First-principles data

We ran HSE12s+SOC on Ba3 S4 Sn1 (space group Pmm2) (at 4 gigapascals) and found that its computed Eg is 1.23 eV.
When Hf1 S3 Se1 Sn1 (space group Pm) is calculated with r2SCAN+D3(BJ) (remark: doubtful: the gap is so narrow that the bands may be inverted), the direction-averaged hole mass mh (harmonic mean) is 0.965 m0.
We ran DFT-PBEsol on orthorhombic silver aluminate (+1.5% uniaxial deformation along [001]) (remark: doubtful) and found that its static dielectric constant is 10.0.
When Bi1 O4 Rb2 Sb1 (space group C2) (-3% uniaxial deformation along [100]) is calculated with vdW-DF-cx (remark: doubtful: it relaxed to a cell whose proportions differ from the given one's by over 8%), the E_strained − E_unstrained is 2.472 meV per atom and the longitudinal stress in uniaxial tension (+) or compression (−) is -1.326 GPa.
When Al1 As1 In3 P2 Sb1 (space group P1) is calculated with PBEsol+D3 (remark: doubtful: it includes the strain energy of another functional's geometry), the enthalpy of formation is -0.21 eV/atom.
When HfTi5In2 (space group Cmmm) is calculated with DFT-r2SCAN (remark: doubtful: the average over energy may be far from the value at the Fermi level itself, and can even change the other way), the mean density of states in a window of roughly ±0.4 eV centred on EF is 0.993 states/eV per atom.
We ran DFT-r2SCAN on Al1 In1 Sn2 (space group P4/mmm) and found that its in-plane ρλ product is 6.768 10⁻¹⁶ Ω m² and its product of resistivity and electron mean free path along the c direction is 11.03 10⁻¹⁶ Ω m².
We ran SevenNet-0 (machine-learned potential) on Ag1 F6 Na1 Sn2 (space group R3) and found that its stiffness matrix element C44 is 6.15 GPa, its Poisson's ratio (Voigt–Reuss–Hill average) is 0.394, its longitudinal acoustic velocity (polycrystalline average) is 2.264 km/s, its aggregate shear-wave velocity VS is 0.946 km/s and its θD from the mean sound velocity is 125.3 K.
When As1 Ca1 Mg1 Sb1 Sr1 (space group Cmc21) is calculated with vdW-DF3-opt2, the average electron effective mass is 0.29 m0.
When Nb1 Pd1 (space group P4/nmm) is calculated with MS-B86bl, the mean atomic volume is 16.4 Å3/atom.
We ran rMS-RPBEl on Ba1 Cu2 Hf1 Se4 (space group I222) and found that its enthalpy of formation is -0.96 eV/atom.
We ran DFT-HSE06 on scheelite-type hafnium silicate (space group I41/a) and found that its computed Eg is 6.73 eV. Experimentally, HfSiO4 (amorphous) has a band gap of 6.0 eV.
We ran r2SCAN+rVV10 on Ga3 In1 P1 Sb3 (space group P3m1) (-1% uniaxial deformation along [0001]) and found that its E_strained − E_unstrained is 1.052 meV per atom and its longitudinal stress in uniaxial tension (+) or compression (−) is -1.217 GPa.
We ran DFT-HSE06 on wurtzite silicon carbide (+0.5% uniaxial deformation along [11-20]) and found that its computed Eg is 3.19 eV. Experimentally, unstrained SiC (2H, P63mc) has a band gap of 3.33 eV (indirect, exciton gap).
When TiCuRhGa (space group I-4m2) (on the lattice of TiIrRhGa) is calculated with SOGGA, the mean density of states in a window of roughly ±0.2 eV centred on EF is 0.981 states/eV per atom and the average vF is 1.701 10⁵ m/s.
We ran r2SCAN+SOC on Cu5 W1 (space group Cmmm) and found that its mean atomic volume is 12.3 Å3/atom.